Computed values

| Formula | Space group | Case | Method | Result |
|---|---|---|---|---|
| Ba₂GaTaO₆ | Fm3̄m | - | DFT-r2SCAN | average energy of the polar longitudinal-optic modes 73 meV |
| NaAlP₂S₆ | Fdd2 | electron carriers | HSE06 + spin-orbit coupling | thermoelectric power (TEP) at 600 K with doping of 1e+18 per cubic centimetre -607 μV K⁻¹; thermoelectric power (TEP) at 600 K with doping of 1e+19 per cubic centimetre -409 μV K⁻¹; thermoelectric power (TEP) at 600 K with doping of 1e+20 per cubic centimetre -216 μV K⁻¹; thermoelectric power (TEP) at 600 K with doping of 1e+21 per cubic centimetre -58 μV K⁻¹ |